compound & symmetry & system & functional & elastic shear modulus [GPa] & tensile modulus [GPa] & expt. \\
\hline
NbNi2 & Fd-3m & - & r2SCAN & 116.7 & 298 & - \\
rock-salt calcium oxide & - & - & r2SCAN & 82 & 200 & shear modulus = 74 GPa (single crystal, 273 K), Young's modulus = 181 GPa (polycrystal, 273 K) \\
alpha-lithium gallate & R-3m & - & PBE & 73 & 182 & - \\
tetragonal Cu2HfSi2 & I4/mmm & - & r2SCAN & 71.2 & 186 & - \\
HfB & Cmcm & - & PBE & 161.3 & 380 & - \\
orthorhombic PdPb2F6 & Cmce & - & r²SCAN+rVV10 & 19 & 52 & - \\
orthorhombic ReCrW2B4 & Pmm2 & - & r2SCAN & 200.4 & 499 & - \\
orthorhombic IrGdSi & Pnma & - & r2SCAN & 67.1 & 174 & - \\
tetragonal InPa2Ge2 & P4/mbm & - & r2SCAN & 49 & 125 & - \\
ReFeB & Pnma & - & PBE & 160 & 416 & - \\
trigonal HgAs2O6 & P-31m & - & r²SCAN+rVV10 & 48 & 129 & - \\
Lu4Zr4O3 & I4/mmm & no spin & r2SCAN & 49 & 128 & - \\
orthorhombic AlMnMgO4 & Imma & - & r²SCAN+U & 73 & 193 & - \\
hexagonal CdAuLu & P-62m & - & r2SCAN & 24 & 65 & - \\
hexagonal Ti3MgC2 & P6_3/mmc & - & r2SCAN & 63 & 161 & - \\
tetragonal Cd4Ag2PtRh & P4mm & - & r²SCAN+rVV10 & 34.5 & 94.3 & - \\
EuCo2As2 & I4/mmm & - & r2SCAN & 54 & 135 & - \\
tetragonal Ru4WGdSi3 & P4/nmm & - & r2SCAN & 100 & 256 & - \\
MgAuGa & F-43m & - & r2SCAN & 21.9 & 60 & - \\
orthorhombic ZnAuTb & Pnma & - & PBE & 20.1 & 56 & - \\
Y4NiPt3 & Pm & - & r2SCAN & 31 & 84 & - \\
GdRu3B2 & P6/mmm & - & r2SCAN & 100 & 262 & - \\
VRe4N3 & P-6m2 & - & r2SCAN & 234 & 589 & - \\
hexagonal OsZrB & P-62m & - & r2SCAN & 166.1 & 411 & - \\